Fr2LiCmI6 (space group Fm-3m) by r2SCAN+rVV10 -> splitting between the top valence band and the next same-spin band 0.00 eV
RbAgCoBr4 (space group P21/m) by r2SCAN+U+rVV10 -> splitting between the top valence band and the next same-spin band 0.06 eV
double perovskite Ba2CoMoO6 by r2SCAN+U -> splitting between the top valence band and the next same-spin band 0.01 eV
inverse spinel NiIn2S4 (space group No. 74) by r2SCAN -> splitting between the top valence band and the next same-spin band 0.00 eV
Sr2PbNiO5 (space group Cmc21) by r2SCAN+U -> splitting between the top valence band and the next same-spin band 0.05 eV
Pr2NpO6 (space group No. 58) by r2SCAN -> splitting between the top valence band and the next same-spin band 0.00 eV, magnitude of the VBM offset between spin channels 0.73 eV
Cs2MnBr5 (space group No. 123) by r2SCAN+U+rVV10 -> splitting between the top valence band and the next same-spin band 0.07 eV
Ag2PuF6 (space group No. 71) by r2SCAN -> splitting between the top valence band and the next same-spin band 0.04 eV
farringtonite-type Co3(PO4)2 by r2SCAN+U -> splitting between the top valence band and the next same-spin band 0.00 eV
EuOF (space group R-3m) by r2SCAN -> splitting between the top valence band and the next same-spin band 0.15 eV
Ca3Fe4P4 (space group I-43m) by r2SCAN -> splitting between the top valence band and the next same-spin band 0.00 eV
EuBr2·6H2O (space group No. 150) by r2SCAN+rVV10 -> splitting between the top valence band and the next same-spin band 0.00 eV
Sr2CoInO5 (space group No. 36) by r2SCAN+U -> splitting between the top valence band and the next same-spin band 0.00 eV
La3NiAlS7 (space group No. 173) by r2SCAN -> splitting between the top valence band and the next same-spin band 0.00 eV
Ba2FeNbO6 (space group No. 225) by r2SCAN+U -> splitting between the top valence band and the next same-spin band 0.00 eV
K6Co2O7 (space group No. 14) by r2SCAN+U -> splitting between the top valence band and the next same-spin band 0.00 eV
Rb2TlNbCl6 (space group No. 87) by r2SCAN+rVV10 -> splitting between the top valence band and the next same-spin band 0.01 eV
TlMnF6 (space group No. 2) by r2SCAN+U -> splitting between the top valence band and the next same-spin band 1.31 eV
Ba2TaWO6 (space group No. 225) by r2SCAN+U -> splitting between the top valence band and the next same-spin band 0.46 eV
LiOsF6 (space group No. 148) by r2SCAN -> splitting between the top valence band and the next same-spin band 0.03 eV
FrCmSe2 (space group No. 166) by r2SCAN+rVV10 -> splitting between the top valence band and the next same-spin band 0.01 eV
K6CoF8 (space group No. 166) by r2SCAN+U -> splitting between the top valence band and the next same-spin band 0.00 eV, magnitude of the VBM offset between spin channels 0.89 eV
Li3Pu2Br8 (space group No. 2) by r2SCAN+rVV10 -> splitting between the top valence band and the next same-spin band 0.27 eV, magnitude of the VBM offset between spin channels 2.81 eV
Sr4CoSbO8 (space group No. 65) by r2SCAN+U -> splitting between the top valence band and the next same-spin band 0.32 eV